Compound, Symmetry, Case, Functional, Remark, Result
Sc₆InN₇, #71, strained +2.25% in shear between [100] and [001], LDA, -, strain energy per atom 2.557 meV per atom; τ 3.265 GPa
In5Sn, C2/m, -0.75% biaxial strain in the (010) plane, PET-OMat-S (machine-learned potential), doubtful: it relaxed to a cell whose proportions differ from the given one's by over 8%, strain energy per atom 0.566 meV per atom; average in-plane stress (σ_xx + σ_yy)/2 (tensile > 0) -0.438 GPa
T′-La2CuO4, I4/mmm, +0.75% shear strain between [100] and [001], MACE-MPA-0 (machine-learned potential), -, strain energy per atom 0.092 meV per atom; τ 0.267 GPa
CdZnTe₂, #156, +1.5% axial strain in the [11-20] direction, PBE, -, strain energy per atom 0.838 meV per atom; uniaxial stress σ (positive in tension) 0.621 GPa
KGaSe₂, #122, (001) plane strained biaxially by +2.4%, r²SCAN, -, strain energy per atom 5.829 meV per atom; average in-plane stress (σ_xx + σ_yy)/2 (tensile > 0) 1.372 GPa
cobalt monoboride, #62, +2.4% axial strain in the [010] direction, PBE, -, strain energy per atom 4.300 meV per atom; uniaxial stress σ (positive in tension) 7.815 GPa
Rb₂AgCrF₆, #225, "under uniaxial strain of -3% in the [110] direction, other dimensions fixed", SevenNet-0 (machine-learned potential), -, strain energy per atom 3.126 meV per atom; uniaxial stress σ (positive in tension) -2.013 GPa
HfZrSi₂O₈, #119, (110) plane strained biaxially by -3%, PBEsol, doubtful, strain energy per atom 21.51 meV per atom